DFT results

Formula  Space group  System  Theory  Remark  Result  observed
La2PdCuGe2  P-6m2  -  r2SCAN meta-GGA  -  density of states within about 0.4 eV of the Fermi level 0.535 states/eV per atom  -
Fe<sub>11</sub>Si<sub>5</sub>  #221  substitutional Sn on the Fe site (next to 8 Fe), 9.09% Sn doping  HSE06 hybrid DFT  -  density of states within about 0.4 eV of the Fermi level 0.353 states/eV per atom; spin polarisation near the Fermi level -39.58 %; net spin moment of the cell 25.22 μB; largest spin moment on one atom 3.155 μB  -
RuPtAl<sub>2</sub>  #123  substitutional Pd on the Pt site, 1 in every 8 substituted  HSE06 hybrid DFT  -  density of states within about 0.4 eV of the Fermi level 0.120 states/eV per atom  -
ordered Hf<sub>0.25</sub>Zr<sub>0.75</sub>N  #123  -  DFT (PBEsol)  -  density of states within about 0.4 eV of the Fermi level 0.325 states/eV per atom  -
La<sub>3</sub>YGa<sub>4</sub>  #123  neutral La vacancy (8-fold site), calculated in a cell of 32 atoms  DFT (PBEsol)  -  density of states within about 0.4 eV of the Fermi level 0.680 states/eV per atom  -
EuIn<sub>2</sub>  #74  -  DFT (PBEsol)  -  density of states within about 0.4 eV of the Fermi level 2.120 states/eV per atom; spin polarisation near the Fermi level 82.25 %; largest spin moment on one atom 6.929 μB  -
NbRh  #123  substitutional In on the Nb site, 25% In doping  rMS-RPBEl  -  density of states within about 0.4 eV of the Fermi level 0.747 states/eV per atom  -
Tl<sub>2</sub>VCl<sub>6</sub>  #225  -  SCAN+rVV10  -  density of states within about 0.4 eV of the Fermi level 0.433 states/eV per atom; spin polarisation near the Fermi level 100 %; largest spin moment on one atom 1.135 μB  -
barium hexafluoridorhodate(IV)  #166  substitutional Cl on the F site, 1 in every 18 substituted  MVS  doubtful: the cells may differ in a second way, such as a distortion that only some of them made, so their differences needn't come from the stated change  density of states within about 0.4 eV of the Fermi level 0.476 states/eV per atom; spin polarisation near the Fermi level -88.15 %  -
Ni<sub>9</sub>Ga<sub>3</sub>B<sub>2</sub>C  #164  -  DFT (PBEsol)  -  density of states within about 0.4 eV of the Fermi level 0.555 states/eV per atom  -
NbS  P3m1  Re substituting for Nb, 1 in 18  HSE06 hybrid DFT  -  density of states within about 0.4 eV of the Fermi level 0.491 states/eV per atom  -
Hf<sub>5</sub>Si<sub>3</sub>  #193  substitutional Bi on the Si site, 1 in every 12 substituted  r2SCAN meta-GGA  -  density of states within about 0.4 eV of the Fermi level 0.481 states/eV per atom  -
Y3Te2S2  P-1  neutral Y vacancy (next to 4 S and 2 Te), 35-atom cell  SOGGA  -  density of states within about 0.4 eV of the Fermi level 0.182 states/eV per atom  -
Nb<sub>5</sub>Se<sub>4</sub>  #87  substitutional Pt on the Nb site (7-fold site), 1 in every 15 substituted  DFT (PBEsol)  -  density of states within about 0.4 eV of the Fermi level 0.500 states/eV per atom  -
AlB2-type titanium diboride  -  substitutional Cd on the Ti site, 1 in every 8 substituted  HSE12s  -  density of states within about 0.4 eV of the Fermi level 0.140 states/eV per atom  -
neptunium diboride  #191  neutral B vacancy, calculated in a cell of 24 atoms  OFR2  -  density of states within about 0.4 eV of the Fermi level 0.931 states/eV per atom; net spin moment of the cell 0.001 μB; largest spin moment on one atom 2.005 μB  -
Sr<sub>3</sub>Mg<sub>2</sub>Cd<sub>2</sub>La  #107  -  vdW-DF-cx  -  density of states within about 0.4 eV of the Fermi level 0.849 states/eV per atom  -
L12 Fe<sub>3</sub>Ga  -  -  mBEEF  -  density of states within about 0.4 eV of the Fermi level 0.472 states/eV per atom; spin polarisation near the Fermi level -47.49 %; largest spin moment on one atom 2.508 μB  Fe3Ga (Fm-3m): ordered moment 1.5 μB (for Fe, 298 K, site A)
ordered Ta<sub>1.5</sub>Nb<sub>0.5</sub>Ru  #38  -  DFT-LDA  doubtful: the average over energy may be far from the value at the Fermi level itself, and can even change the other way  density of states within about 0.4 eV of the Fermi level 0.794 states/eV per atom  -
La2Pd3IrSn4  P-4m2  -  HSE06 hybrid DFT  -  density of states within about 0.4 eV of the Fermi level 0.455 states/eV per atom  -
Sc<sub>3</sub>RuCoGa<sub>4</sub>  #143  neutral interstitial Co, calculated in a cell of 27 atoms  r2SCAN meta-GGA  -  density of states within about 0.4 eV of the Fermi level 0.511 states/eV per atom  -
Zr<sub>10</sub>AlSnSb<sub>4</sub>  #5  neutral interstitial Sb, calculated in a cell of 32 atoms  HSE06 hybrid DFT  -  density of states within about 0.4 eV of the Fermi level 0.503 states/eV per atom  -
Rh<sub>3</sub>Co<sub>2</sub>Al<sub>5</sub>  #10  -  optB88-vdW  -  density of states within about 0.4 eV of the Fermi level 0.397 states/eV per atom  -
MgPt2  I41/amd  -  r2SCAN meta-GGA  -  density of states within about 0.4 eV of the Fermi level 0.426 states/eV per atom  -